Formula, Symmetry, Case, Theory, Remark, Result
amorphous InGaZnO4 (cooled at 3 K/ps), -, "O atom (bonded to 3 In and 1 Ga; 3.27 Å from the defect) at an O vacancy with one H 2.3 Å away (charge -1; as H on metal; the missing O was bonded to 2 In and 1 Ga; the metals nearest to the vacant site are Ga at 1.4 Å, In at 1.8 Å, In at 2.2 Å, Ga at 3.3 Å and Zn at 3.5 Å)", r2SCAN, "such values missed their lab check; a learned potential made the glass; metals trap two of the electrons, and in HSE06 such forms are almost never as stable as charge +1", quadrupole coupling C_Q of ¹⁷O 3.77 MHz; field-gradient asymmetry η 0.39
cubic La2O3, Ia-3, "W on La's site, on the 24d site with 6 O neighbours at a mean 2.45 Å", r²SCAN with HSE06 band edges, -, highest stable charge 3 e